First-principles data

When Si substituting for C near the SiO$_{2}$/4H-SiC interfaces on the (0001) and (000-1) faces, model 3 (0.5 Å from interface 2 toward the 4H-SiC bulk, C face (000-1) of 4H-SiC in contact with SiO$_{2}$, Si-coordinated site, CN = 4) is calculated with HSE (remark: one site in one model; shallow levels aren't counted; includes a wider rearrangement of the stack), the stable charge with the Fermi level at the VBM of 4H-SiC is 1 e and the stable charge with the Fermi level at the CBM of 4H-SiC is 0.00 e.